crystal, symmetry, system, functional, remark, result
amorphous InGaZnO4 of low density (5.53 g/cm³), -, "H atom (neighbours Zn at 1.80 Å (which has 3 O), In at 1.87 Å (4 O); nearest O at 2.79 and 2.91 Å) at an O vacancy holding one H (charge 0; as H on metal; the missing O was bonded to 2 In and 1 Zn; nearest metals Zn at 1.9 Å, In at 2.2 Å, In at 2.2 Å, In at 3.2 Å and Zn at 3.2 Å)", LAK on r2SCAN geometries, not checked against measurements; a learned potential made the glass; it may ionize in a larger cell; this form is never the stable one in HSE06, ¹H isotropic hyperfine coupling constant 39.1 MHz; weakest principal hyperfine coupling to the hydrogen-1 nucleus 34.7 MHz; ¹H hyperfine coupling tensor principal component (intermediate in magnitude) 35.3 MHz; largest-magnitude eigenvalue of the ¹H hyperfine matrix 47.2 MHz
"layer-doped Pca21 HfO2 (La cation fraction 6.25%, adjacent cation planes parallel to the ab plane filled in succession, charge compensated by vacancies on 1.56% of the O sublattice)", -, "stress-free, Hf30La2O63 cell, uniform polarization reversal with the polar and spacer layers swapping roles", HSE06 on r2SCAN+rVV10 geometries, "not checked against measurements; may be too low, as this method's own top may lie elsewhere", ΔEsw (switching barrier) 40.4 meV per formula unit
HfSiO4, "I4_1/amd, no. 141", tungsten interstitial defect, HSE06, -, dNN(W–O) at q = +6 1.75 angstrom; dNN(W–O) at q = +5 1.75 angstrom; dNN(W–O) at q = +3 2.02 angstrom; dNN(W–O) at q = +2 2.08 angstrom; dNN(W–O) at q = +1 2.15 angstrom; dNN(W–O) at q = 0 2.17 angstrom
I abstraction from SiI2N(C(CH3)(NCH3))(CH3)* by the Si-terminated IrSi(011) surface (lattice constants b < a < c) to give SiIN(C(CH3)(NCH3))(CH3)* and I*, -, -, rev-vdW-DF2, "this method missed its lab check; no saddle, as the path falls straight to the products", energy barrier of the proposed pathway from the adsorbed reactant 0.07 eV